DFT results

Calculations on the (11-20) face of rhombohedral B₂NP (R3m, #160) (5.8-Å-thick slab) with optB88-vdW yield an EA of 4.3 eV.
Calculations on the (11-20) surface of WN2 (P-6m2) (4.3 Å film) with DFT-PBE (remark: doubtful: it includes the strain energy of another functional's geometry) yield a γ_surf of 3.6 J m-2.
With SevenNet-l3i5 (machine-learned potential), we obtain for a neutral Nb monovacancy (VNb) in trigonal NbSi₂ (P3₂12, #153) (Si-rich limit, 27-atom supercell) a defect formation energy of 1.8 eV.
With WC, we obtain for cubic YAuPb (F-43m, #216) an average DOS within approximately ±0.2 eV of the Fermi level of 0.080 states/eV per atom.
With DFT (LDA), we obtain for the (010) face of monoclinic ordered PbS₀.₅Se₀.₅ (C2/m, #12) (4.2-Å-thick slab) a γ_surf of 0.4 J m-2.
Calculations on rhombohedral ordered WSe₁.₇₅S₀.₂₅ (R3m, #160) with DFT (LDA) yield a computed smallest valence-to-conduction band gap at the same k-point of 1.398 eV.
Calculations on neutral Pb on the Sn site (PbSn) in cubic SnPb₃Te₄ (Pm-3m, #221) (32-atom supercell, elemental reference states) with DFT-PBEsol yield a defect formation energy of -0.2 eV.
Calculations on the (11-20) face of WC-type MoP (11.3-Å-thick slab) with DFT-PBEsol yield an average DOS within approximately ±0.2 eV of the Fermi level of 0.745 states/eV per atom.
With PW91, we obtain for a substitutional Hg impurity at the In site (HgIn) in triclinic LaCu₂InO₄ (P-1, #2) (1 in every 4 substituted) (remark: doubtful: it includes the strain energy of another functional's geometry) a substitution energy E_sub of 3.1 eV.
With DFT (LDA), we obtain for orthorhombic ordered Sc₀.₆Al₀.₄N (Immm, #71) an average electron effective mass of 0.29 mₑ.
With DFT-r2SCAN, we obtain for YTi2Si2 (P-3m1) a magnetic moment per atom of 0.5 μB/atom.
With DFT-r2SCAN, we obtain for a 2D sheet of ordered Ba₀.₅Sr₀.₅FI a computed band gap E_g of 5.0 eV.
With MACE-MPA-0 (machine-learned potential), we obtain for Sn3Si2GeO12 (P2) a compression modulus of 32 GPa.
Calculations on the (001) face of orthorhombic Ca₂InN (Cmcm, #63) (7.5-Å-thick slab) with DFT-r2SCAN yield a D(E_F) of 0.561 states/eV per atom.
With DFT-PBE, we obtain for a (11-20) film of YAlO3 (about 11 Å thick (on the ordered crystal's own axes), with S for the outermost O) an ionization energy of 7.4 eV.
Calculations on the (010) face of orthorhombic Si₂P₂O (Cmc2₁, #36) (6.4-Å-thick slab) with DFT-PBE yield a γ_surf of 0.3 J m-2.
With revPBE, we obtain for Hf substituting for Y (site 2 of 2) in Y2TaNbO8 (C2) (1 in 4) a computed maximum gap around the Fermi energy of 3.440 eV and a computed HOMO-LUMO gap of 0.000 eV.
With DFT-PBEsol, we obtain for a neutral Al monovacancy (VAl) (14-fold site) in orthorhombic Ru₂CoAl₃ (Cmmm, #65) (periodic cell with 24 atoms) (remark: doubtful) an average DOS within approximately ±0.4 eV of the Fermi level of 0.857 states/eV per atom.
With DFT-PBE, we obtain for the (11-20) face of rhombohedral CoFe (R-3m, #166) (3.8-Å-thick slab) an electron work function of 4.2 eV.
Calculations on Cl substituting for S (site 1 of 6) in HgZnS2 (P3m1) (1 in 18) with r2SCAN+rVV10 yield a substitution energy E_sub of 0.0 eV.
With DFT-r2SCAN, we obtain for a substitutional Ti impurity at the Zr site (TiZr) in trigonal ZrTa₂C₃ (P-3m1, #164) (1 in every 4 substituted) a unit-cell parameter a of 3.188 Å, a lattice parameter c of 7.825 Å, a mean dopant-site bond length (CN = 6) of 2.260 Å and a relative change in volume per atom of -1.712 %.
Calculations on a neutral Te monovacancy (VTe) (site 3 of 5) in trigonal Sc₂MnGeTe₅ (P3m1, #156) (periodic cell with 36 atoms) with DFT (LDA) (remark: doubtful: the moment doesn't fit the electron count, so bands are partly filled on this k-mesh) yield a M_tot per cell of 18.26 μ_B and a largest on-site spin moment of 4.334 μ_B.
With DFT-PBE, we obtain for the (11-20) face of rhombohedral WTiC₂ (R-3m, #166) (7.6-Å-thick slab) an electron work function of 4.1 eV.
In experiments on BaTiO3 (P4mm), the electronic permittivity is 5.4, the refractive index is 2.365 (at 546 nm) and the size of the birefringence is 0.097 (single crystal, at 450 nm). With DFT-PBEsol, we obtain for rhombohedral BaTiO3 (R3m) a relative permittivity ε_r (electronic contribution, averaged over directions) of 6.097, a direction-averaged n(0) of 2.469 and an extraordinary minus ordinary refractive index of -0.084.
Calculations on Fe3Co2 (R-3m) with DFT (LDA) yield a formation enthalpy of 0.0 eV/atom.
With PBE+D3(BJ), we obtain for orthorhombic Sb₂SeSI₂ (Pmc2₁, #26) an average distance between S and its 3 nearest neighbours of 2.638 Å.
Calculations on orthorhombic ordered Sc₀.₆Ga₀.₂In₀.₂N (Fmm2, #42) with DFT-r2SCAN (remark: doubtful) yield a harmonic average of the effective mass of holes over crystal directions of 0.497 mₑ.
Calculations on the (11-20) face of trigonal TiNi₃Al₂ (P-3m1, #164) (6.1-Å-thick slab) with DFT-PBEsol yield an average distance from each atom to its closest neighbor of 2.443 Å, a distance between the top and bottom atomic planes of the slab of 4.258 Å and a shortest interatomic distance d_min of 2.395 Å.
Calculations on the (110) face of tetragonal ordered Sc₀.₆In₀.₂Al₀.₂N (I4mm, #107) (8.9-Å-thick slab) with DFT-PBEsol yield an ionization energy of 3.9 eV.
Calculations on a sheet of MoWS4 (C2/m) (1 layer) with DFT-r2SCAN yield an EA of 4.1 eV.
With DFT-r2SCAN, we obtain for tetragonal Ta₂RuCo (P4/mmm, #123) (remark: not the ground state; doubtful: it includes the strain energy of another functional's geometry) a formation enthalpy of -0.3 eV/atom.
Calculations on monoclinic BaSeO₃ (P2₁/m, #11) with HSE06@PBE yield a computed band gap E_g of 5.2 eV.